Computed values

Q: What does r2SCAN+rVV10 give for Cs₂CaPuCl₆ (space group Fm-3m)?
A: The magnetic moment is 0.60 μB per atom.

Q: What does r2SCAN meta-GGA give for RbNiPuS₃ (space group Cmcm)?
A: The formation energy is -1.49 eV atom⁻¹.

Task: estimate the r2SCAN+U result for NaNiIrO₄ (space group Imma).
Answer: electron effective mass along c 0.28 mₑ, a-axis electron effective mass 1.8 mₑ and b-axis electron effective mass 9.3 mₑ

Q: What does r2SCAN+rVV10 give for C₁₁H₂₁O₂P (space group P-1)?
A: The number of 2p electrons per oxygen atom in filled states is 4.8 and the normalized first moment of the occupied O 2p projected density of states about the VBM is -3.99 eV.

Task: estimate the r2SCAN+rVV10 result for Cs₂LaLuS₄ (space group P-3m1).
Answer: formation energy -2.13 eV atom⁻¹

Task: estimate the r2SCAN meta-GGA result for V8GaC4 (space group C2/m).
Answer: B0 216 GPa

Task: estimate the r2SCAN+rVV10 result for CsH₂ICl₈ (space group P-1).
Answer: mean Bader effective charge QB of Cs 0.89 e, mean Bader effective charge QB of H 0.36 e, mean Bader effective charge QB of I 1.80 e and mean Bader effective charge QB of Cl -0.42 e

Task: estimate the r2SCAN meta-GGA result for CeCu₂NpO₂S₂ (space group P4mm).
Answer: VB effective density of states at room temperature 1e+21 cm^-3, splitting between the top valence band and the next same-spin band 0.17 eV and magnitude of the VBM offset between spin channels 1.34 eV

Q: What does r2SCAN meta-GGA give for CrMn₃Co₄ (space group I4/mmm)?
A: The magnetization is 1.58 T and the DOS spin polarization at EF is -41 %.

Q: What does r2SCAN meta-GGA give for Y2SnGe (space group P21/m)?
A: The real part of the relative permittivity at 633 nm is 9.0 and the ε″(633 nm) is 13.

Task: estimate the r2SCAN meta-GGA result for ZrPN3 (space group C2/c).
Answer: K/μ 1.80, longitudinal sound velocity vL 8.41 km s⁻¹, transverse wave speed cT 4.75 km s⁻¹, Debye sound velocity vD 5.28 km s⁻¹, θ_Debye 706 K and amorphous limit of the lattice thermal conductivity 2.0 W/m-K

Q: What does HSE06 hybrid DFT give for C₈H₁₄ClN₃O₄ (space group P-1)?
A: The calculated band gap is 4.75 eV.

Q: What does r2SCAN+rVV10 give for Cs₃CeCu₂Br₉ (space group P-3m1)?
A: The formation energy is -1.56 eV atom⁻¹.

Task: estimate the r2SCAN meta-GGA result for K6CuF12 (space group R-3).
Answer: Cu quadrupolar coupling constant CQ (absolute value) 0.596 MHz and max. NQR freq. (Cu) 0.298 MHz

Q: What does r2SCAN shifted to the HSE06 gap give for Ca₂InAlS₅ (space group Cmc2₁)?
A: The direct-transition absorption onset at α = 1 × 10⁴ cm⁻¹ is 3.25 eV, the calculated blueshift of the absorption onset from the bandgap is 0.19 eV, the direct-transition absorption onset at α = 10 × 10⁴ cm⁻¹ is 3.58 eV, the linear absorption coefficient (direct transitions, 589 nm) is 0.00 per μm and the ideal solar cell efficiency for a 0.5 μm thick absorber with direct absorption only is 2.5 %.

Q: What does r2SCAN meta-GGA give for Yb₆IrO₁₂ (space group R-3)?
A: The VB effective density of states at room temperature is 1.1e+20 cm^-3, the splitting between the top valence band and the next same-spin band is 0.03 eV and the magnitude of the VBM offset between spin channels is 0.37 eV.